Simulation summary

1. RbGa$_{3}$O$_{5}$ in Pbcm, H at an interstitial site (H$_{i}$): r2SCAN, against HSE06's band edges H⁺ interstitial formation energy at the top of the valence band (chemical potential from H$_{2}$ gas) -2.24 eV
2. Li8Ga in I4/mmm, (101) surface: r2SCAN meta-GGA surface energy 0.56 J/m^2